Computed values

Formula, System, Method, Remark, Result
amorphous phase of In-Ga-Zn-O with 10:1:1 cation stoichiometry, "In atom (neighbours O at 2.12, 2.14, 2.16, 2.18 and 2.63 Å; H at 1.92 Å; nearest metal Ga at 3.11 Å; 1.92 Å from the defect) at interstitial H (charge -1; as H on metal; nearest metals In at 1.9 Å, In at 2.0 Å, Ga at 2.8 Å, Ga at 3.0 Å and In at 3.1 Å)", HSE06 on r2SCAN geometries, "such values missed their lab check, which had only other elements; a learned potential made the glass; usually not the lowest form at this charge", ¹¹⁵In NMR quadrupolar coupling parameter C_Q -188 MHz; EFG tensor asymmetry 0.52
the gas-phase dissociative electron attachment e⁻ + i-C3F7OCH3 → i-C3F7 + OCH3⁻, parent molecule: heptafluoroisopropyl methyl ether, B2GP-PLYP-D3(BJ)//ωB97X-D3(BJ), not checked against measurements, 0 K thermochemical threshold energy 2.34 eV
Si(111) with one H bonded to every outermost Si atom, "etch step (*Si)SiH3 + HF(g) → *SiH + SiH3F(g) (HF breaking the last Si-Si back bond), cell area 1.15 nm²", r2SCAN+rVV10, this method missed its lab check on barriers, "ΔE‡ relative to the adsorbed state 1.44 eV; transition state energy with respect to the separated reactants 1.28 eV; activation energy of the reverse reaction, measured from the adsorbed products 2.35 eV"
gas-phase reaction e + Ga(NH2) → Ga⁺ + NH2 + 2e, -, PBE0-D3(BJ)//ωB97X-D3(BJ), not checked against measurements, 0 K thermochemical threshold energy 9.61 eV
the reaction CH2CHCHC* → CHCHCHC* + H* on Al-terminated Al3Ti(110), -, RPBE//rev-vdW-DF2, -, activation barrier relative to the adsorbed reactant 1.32 eV
gas-phase reaction NiF2 + SiH4 → NiHF + SiH3F, -, CCSD(T)//PBE0-D3(BJ), not checked against measurements; the program warned about an electronic state; a large T1 diagnostic, 298 K reaction enthalpy -40.0 kJ/mol
Ti(N(CH3)2)2(NH) adsorbed on N/Ti-terminated TiN(100), -, rev-vdW-DF2, -, Bader charge on the adsorbate (net) -0.37 e; adsorption-induced work function change at a coverage of one adsorbate per 1.07 nm² -0.33 eV; highest unscaled harmonic adsorbate frequency ω_max 3441 cm^-1
non-crystalline SiO2 with 4.1 surface OH groups per square nanometer, "full inhibitor layer of 1,2,4-triazole (bound by triazole + OH* → C2H2N3* + H2O), 3.4 molecules per nm² in a 1.45 nm² surface cell", optB88-vdW//r2SCAN+rVV10, r2SCAN+rVV10 missed its lab check on layers' densities and losses; one patch of a glass that a learned potential made; the full layer is unfavourable at 200 °C and 100 Pa; the slab has a lower form; this layer may not form, mean ΔE_rxn per molecule 0.38 eV; energy change on re-adsorption of the most loosely bound inhibitor molecule 0.50 eV
W in place of one Ru atom 2.2 Å below the Ru/Si-terminated CsCl-type RuSi(110) surface, -, RPBE on rescaled rev-vdW-DF2 geometries, the same calculation in rev-vdW-DF2 missed its lab check on pure metals, "substitution energy E_sub (W on the Ru site, elemental solid reference states) 2.10 eV; seg. energy (ref. like site at depth 4.2 Å, negative favors this site) 0.31 eV"
amorphous InGaZnO4 with a low mass density of 5.24 g cm⁻³, "O atom (bonded to 2 In and 1 Zn at 1.97 to 2.16 Å), non-defective cell, melt-quench realization 2", HSE06 on r2SCAN geometries, such values missed their lab check; a learned potential made the glass, oxygen-17 quadrupolar coupling C_Q -6.27 MHz
α-aluminum(III) oxide, "vacancy–H defect pair (v_{O}–H_{i}), charge -1, C1 symmetry, local vibrational mode: the highest of 3, mainly a stretch of Al-H", DFT (r2SCAN), -, mode kinetic energy fraction on the defect H 0.97; squared amplitude of the normalised mass-weighted eigenvector on one Al atom at a distance of 1.53 Å from the defect H 0.02; angle between the c axis and the displacement of the defect H atom 43 degrees
cubic diamond (carbon), "vacancy (v_{C}), charge -2, spin 1, about C3v symmetry, nucleus: C with 4 C at 1.49 to 1.55 Å, 1.49 Å from the atom with the most spin, mean of 3 alike", PBEsol on HSE06 geometries, not a gapped ground state in this method, isotropic ¹³C hyperfine coupling constant -5.84 MHz; ¹³C anisotropic hyperfine parameter b (A∥ = a + 2b) 0.73 MHz; Voronoi spin population of the atom 0.003 electrons